{"formula": "amorphous SiO2 bearing 4.1 fluorine atoms per square nanometer", "case": "reacted butanal (inserted into a surface Si-O bond), areal coverage of 0.69 per square nanometer", "xc": "r²SCAN on r²SCAN+rVV10 geometries", "remark": "one small patch, and a learned potential made the glass; the surface is metastable, as it has a lower form; other products may be lower", "vacuum level (VL) shift due to the adsorbate, referenced to the adsorbate-free surface [eV]": -0.33}